ωB97X-D3(BJ) run on gas-phase abstraction Si(CH3)3(N(CH3)2) + O → Si(CH3)3(N(CH2)(CH3)) + OH finished: ΔS of reaction at 1 bar and 298 K = 32.8 J/(mol K), zero-point energy difference (products minus reactants) = -13.9 kJ/mol